Q: What does r2SCAN give for Li on Zn's site next to a vacancy of In in InGaZnO4 [P2/m] (with its cations ordered, on the In site with 6 O neighbours at a mean 2.19 Å, net spin 2 μB at charge -2 and 1 μB at charge -3) (remark: one charge is never the lowest (negative U); the pair isn't bound at some charges; this method missed its lab check)?
A: The charge-state transition level (2−/3−) referenced to the VBM is 0.63 eV and the charge-state transition level (2−/3−) under the CBM is 1.16 eV.

Task: estimate the HSE06 result for a Sn substitutional on Hf (SnHf) in monoclinic HfO$_2$ (N↑ − N↓ equivalent to 1 μB at q = +1 and 0 μB at q = 0) (remark: the host itself traps this carrier about as well).
Answer: charge-state transition level (+/0) referenced to the VBM 0.18 eV and charge-state transition level (+/0) under the CBM 5.54 eV

Task: estimate the dielectric-dependent range-separated hybrid r2SCAN result for Nb on Mo's site beside O on S's site in free-standing monolayer 2H-MoS2 (remark: such values missed their lab check).
Answer: charge-state transition level (0/−) referenced to the VBM 1.07 eV, charge-state transition level (0/−) under the CBM 1.68 eV and absolute (0/-1) transition level (vacuum level = 0) -5.59 eV

Task: estimate the DD-r2SCAN result for a Pd substitutional on Ga (PdGa) in β-Ga$_2$O$_3$ [C2/m] (ground-state configuration in each charge state) (remark: not checked against measurements).
Answer: charge-state transition level (0/−) referenced to the VBM 3.63 eV, pressure coefficient of ε(0/-1) − E$_V$ 29 meV/GPa and pressure coefficient of E$_C$ − ε(0/-1) 16 meV/GPa

Task: estimate the HSE06 result for P on O's site in bixbyite In2O3 [Ia-3] (net spin 1 μB at charge +2 and 0 μB at charge +1) (remark: it has rearranged away from the named sites; one charge is never the lowest (negative U)).
Answer: charge-state transition level (2+/+) referenced to the VBM 1.54 eV and charge-state transition level (2+/+) under the CBM 1.07 eV

Q: What does HSE06 give for a Fe substitutional on Sr (FeSr) in cubic TiSrO$_3$ (remark: less sure for a partly filled d or f shell; the host's gap is unsure; this method missed its lab check)?
A: The charge-state transition level (2+/+) referenced to the VBM is 0.76 eV, the charge-state transition level (2+/+) under the CBM is 2.57 eV, the charge-state transition level (+/0) referenced to the VBM is 2.05 eV and the charge-state transition level (+/0) under the CBM is 1.28 eV.

Q: What does HSE06 give for a Si vacancy (VSi) in 4H-SiC (ground-state configuration in each charge state) (remark: its two charges lie on unlike sites or axes; not checked against measurements)?
A: The charge-state transition level (−/2−) referenced to the VBM is 2.39 eV, the pressure coefficient of ε(-1/-2) − E$_V$ is 7 meV/GPa and the pressure coefficient of E$_C$ − ε(-1/-2) is -5 meV/GPa.

Q: What does G0W0 from r2SCAN + r2SCAN relaxation energies give for a B substitutional on N (BN) in alpha-Si$_3$N$_4$ [P31c] (lattice site of multiplicity 2 and Wyckoff letter a, bonded to 3 Si, bond lengths averaging 1.73 Å) (remark: the host's gap may be too narrow; not converged with the cell's size; not checked against measurements)?
A: The charge-state transition level (+/0) referenced to the VBM is 0.70 eV, the charge-state transition level (0/−) referenced to the VBM is 4.38 eV and the charge-state transition level (−/2−) referenced to the VBM is 5.29 eV.

Q: What does HSE06 give for a Ge substitutional on Hf (GeHf) in ordered Hf$_{0.5}$Zr$_{0.5}$O$_2$ [P$\bar{1}$] (ordered phase of the alloy) (remark: the host's gap may be too narrow)?
A: The charge-state transition level (0/2−) referenced to the VBM is 3.82 eV and the charge-state transition level (0/2−) under the CBM is 1.63 eV.

Task: estimate the r2SCAN result for an extra Mg atom in amorphous SiOₓ with x = 1.5 (mean over cells' lowest sites) (remark: not checked against measurements; the glass is a bond-switching model).
Answer: charge-state transition level (2+/+) referenced to the VBM 1.23 eV and charge-state transition level (+/0) referenced to the VBM 1.30 eV

Q: What does HSE06 give for the B–vacancy complex (BGa–VAs) in zincblende GaAs [F$\bar{4}$3m] (ground-state configuration in each charge state)?
A: The charge-state transition level (3+/+) referenced to the VBM is 0.17 eV.

Task: estimate the G0W0 from r2SCAN + r2SCAN relaxation energies result for interstitial O in CaF2 [Fm-3m] (remark: a lower state may be missing; the guest may have taken a host atom's site; the host's gap may be too narrow; not converged with the cell's size; not checked against measurements).
Answer: charge-state transition level (−/2−) referenced to the VBM 6.70 eV